Calculated properties

Calculations on Hg₂ZnTe₃ (#44) (+3% uniaxial strain along [010], other dimensions held) with LDA yield an energy relative to the unstrained cell of 6.631 meV/atom and a uniaxial stress, positive in tension of 2.208 GPa.